Simulation summary

compound & space group & case & theory & near-Fermi-level density of states (DOS, window half-width ≈ 0.4 eV) [states/eV per atom] \\
\hline
orthorhombic Lu9ZnGa2 & Cmmm, No. 65 & in the unit cell of Y9ZnGa2 & PBEsol & 1.076 \\